Calculations on the reaction O-H* + In(acac)3 → O-In(acac)2* + Hacac (first ligand exchange) on hydroxylated rutile SnO2(110), with 4.7 terminal OH and 4.7 bridging OH per nm² (1.29 nm² cell) with RPBE//r²SCAN+rVV10 (remark: not checked against measurements; sensitive to the slab's thickness) yield a pre-reaction adsorption energy, negative when bound of 1.25 eV, a reaction energy after desorption of the gaseous product, relative to the separated reactants of 0.91 eV, an E_rxn at the most stable site found (separated products vs. separated reactants) of 0.66 eV, a reaction energy from separated reactants to adsorbed products, before desorption of 1.31 eV and a product desorption energy of -0.40 eV. With RPBE//r²SCAN+rVV10, we obtain for the reaction O-WF5* + AcOH → O-WF4(OAc)* + HF (co-reactant's ligand exchange; following O-H* + WF6 → O-WF5* + HF; the grafted W is bonded to one O of the surface) on (101) surface of α-cristobalite SiO2 with 4.9 Q³ silanols per nm² (slab area 1.63 nm² per cell) (remark: not checked against measurements) a reactant E_ad (negative for exothermic adsorption) of -0.25 eV, a ΔE from infinitely separated reactants to infinitely separated products of 0.62 eV, a ΔE from infinitely separated reactants to infinitely separated products for the best of the sites tested of 0.72 eV, a reaction energy from isolated reactants to adsorbed products (before desorption) of 0.61 eV and a gaseous product desorption energy of 0.01 eV.